DFT results

fluorine-functionalized amorphous HfO2 at a coverage of 6.7 F/nm², full inhibitor layer of (dimethylamino)trimethylsilane (bound by SiMe3(NMe2) + F* → C2H6N* + SiC3H9F), grafting density 2.5 molecules/nm², 1.19 nm² simulation cell by r2SCAN+rVV10 (remark: another form might fill its gaps; one patch of a glass that a learned potential made; the slab has a lower form; this layer may not form) -> mean length of the N-Hf bonds to the surface 2.29 Å, mean Bader charge of a molecule's largest adsorbed fragment -0.60 e, change in the cell's dipole moment from the uninhibited surface (positive if its positive end points outward) 0.73 e Å